DFT results

transition-state theory on rev-vdW-DF2//r2SCAN+rVV10 predicts that tetrakis(dimethylamido)hafnium adsorbed on a full inhibitor layer of butylamine (bound by BuNH2 + OH* → C4H10N* + H2O; 4.2 per nm²) on amorphous HfO2 film surface with an areal OH density of 6.7/nm² (surface cell area 1.19 nm²) (remark: not checked against measurements; one patch of a glass that a learned potential made; with estimated vibrations) has a base-10 logarithm of the rate constant for desorption of the intact molecule in s⁻¹ at 150 °C of 12.8.

harmonic transition-state theory on RPBE//rev-vdW-DF2 predicts that the reaction MoHCp2* → MoH(Cp)* + (Cp)* on Si-terminated Mo3Si(110) has a log10 k_f(200 °C) in s⁻¹ of 9.2, a log10 k_f(300 °C) in s⁻¹ of 9.7, a log10 k_f(400 °C) in s⁻¹ of 10.1 and a log10 of the backward rate constant in site⁻¹ s⁻¹ at 300 °C and unit coverages of -2.4.

r2SCAN on HSE06 geometries predicts that O on C's site next to a vacancy of C in C in Fd-3m (charge 0, spin 1, about C3v symmetry, nucleus: C with 3 C at 1.49 to 1.50 Å, with the most spin, mean of 3 alike) has a Voronoi atomic spin population ρ of 0.522 electrons.

HSE06 predicts that B on Si's site next to interstitial H in diamond cubic Si in Fd-3m (in its lowest form at each charge) has a ΔE^f (q = 0, hydrostatic, ΔV/V_0 = -1.5%) of -66 meV, a ΔE^f (q = 0, hydrostatic, ΔV/V_0 = +1.5%) of 62 meV, an E_f(ε) − E_f(0) for charge state q = 0, biaxial strain ε = -2% in the (001) plane, most favorable orientation of -114 meV, an E_f(ε) − E_f(0) for charge state q = 0, biaxial strain ε = +2% in the (001) plane, most favorable orientation of 102 meV, a strain-induced shift in formation energy for the lowest-energy defect orientation, uniaxial stress along [110], -1% strain, q = 0 of -46 meV and a strain-induced shift in formation energy for the lowest-energy defect orientation, uniaxial stress along [110], +1% strain, q = 0 of 3 meV.